Calculated properties

| Compound | Symmetry | System | Functional | Theoretical lowest direct band-gap energy E_dir [eV] |
|---|---|---|---|---|
| In2MgSeS3 | P1 | +3.6% [100] uniaxial strain | MGGAC | 2.825 |